First-principles data

compound & space group & functional & remark & formation energy from the elements [eV/atom] \\
\hline
Mo1 Te4 W1 & #6 & vdW-DF-cx & doubtful: it includes the strain energy of another functional's geometry & -0.10 \\